* amorphous indium gallium zinc oxide with an atomic ratio of In:Ga:Zn = 5:1:3, O atom (bonded to 2 In and 2 Zn; 2.92 Å from the defect) at two interstitial H from a split H2 (charge 0; as one H on metal and a hydroxyl; the metals nearest to either H are Zn at 1.7 Å, Zn at 2.0 Å, In at 2.5 Å, In at 2.6 Å and In at 2.6 Å): r2SCAN (remark: not checked against measurements; a learned potential made the glass; with the core hole its sign may differ) O 1s XPS binding energy shift (initial-state approximation) referenced to the mean of all O sites in the defect-free film -0.12 eV, ΔE_B(O 1s, initial state) with respect to the same site in the defect-free cell -0.07 eV
* hydroxylated m-HfO2(-111) surface (OH coverage: 2.3 nm⁻² terminal, 2.3 nm⁻² bridging), gain peak (mostly the O-H stretch of hydrogen-bonded OH bonded to two Hf; the higher in wavenumber of 2 such) in the infrared difference spectrum (after less before, reacting groups only, field normal to the surface, 20 cm-1 line width) of the step O-H* + Si(nPr)Cl3 → O-Si(nPr)Cl2* + HCl, 1.3 nm² cell: r²SCAN+rVV10 (remark: such values missed their lab check in r2SCAN+rVV10; the product may have lower forms) harmonic vibrational wavenumber ν̃ 3402 cm-1
* cubic Y2O3, fluorine–hydrogen defect pair (F_O–H_i), charge 0, C1 symmetry, atom: the defect's F, with 4 Y and 3 O as neighbours: r2SCAN highest local vibrational mode (LVM) frequency with only this atom allowed to move 342 cm-1, middle principal Einstein frequency of the atom with the rest of the lattice held fixed 260 cm-1, lowest principal Einstein frequency of the atom with the rest of the lattice held fixed 218 cm-1
* amorphous indium gallium zinc oxide with an atomic ratio of In:Ga:Zn = 1:1:4, O atom (neighbours Zn at 1.96 Å (which has 4 O), Zn at 2.00 Å (4 O), In at 2.13 Å (5 O), In at 2.19 Å (5 O)), defect-free, quenched sample 5: LAK ΔSCF on r²SCAN geometries (remark: not checked against measurements; a learned potential made the glass) O 1s XPS binding energy shift vs. the mean over O atoms in the defect-free film -0.29 eV
* CH3CH2I(ads) → CH2CH2I(ads) + H(ads) on Me-amd-precovered (2.5 nm⁻²) Ir(111), 1.61 nm² cell, Me-amd: N,N'-dimethylacetamidinate: harmonic transition-state theory on r²SCAN+rVV10//rev-vdW-DF2 (remark: the same calculation in rev-vdW-DF2 missed its lab check on clean surfaces' barriers) log10 of the rate constant of the forward reaction in s⁻¹ at 200 °C 5.2, log10 of the rate constant of the forward reaction in s⁻¹ at 300 °C 6.5, log10 of the rate constant of the forward reaction in s⁻¹ at 400 °C 7.4, log10 of the reverse reaction rate per site in s⁻¹ at unit coverages and 300 °C 4.5, log10(s_r) at 300 °C, with s_r the reactive sticking coefficient without blocking by the layer -2.2
* an extra Li atom in amorphous Ta4N, relaxed from the largest voids, mean over sites: PBEsol on r²SCAN geometries (remark: the same calculation in r2SCAN missed its lab check; a learned potential made the glass; other atoms move most in some hops; single hops understate the barrier to diffusion) lowest barrier for a single hop 1.91 eV, E_sol(TS) of the lowest-barrier hop, ref. bulk Li 2.21 eV
* amorphous Ga-Zn mixed oxide with a molar Ga-to-Zn ratio of 2:1, Ga atom (bonded to 4 O at 1.81 to 1.91 Å) (the lower in coupling of 2 such), defect-free, quenched sample 7: LAK on r²SCAN geometries (remark: such values missed their lab check; a learned potential made the glass) C_Q(⁷¹Ga) -21.6 MHz
* SiHCl3 on clean Cu(100), coverage 0.99 per nm², reacted: split into SiHCl2 (on Cu) and Cl (on Cu), 1 Si-Cl bond opened: vdW-DF2 (remark: the same calculation in r2SCAN+rVV10 missed its lab check; other products may be lower) E_ads for reactive adsorption from the gas phase (negative if exothermic) -0.59 eV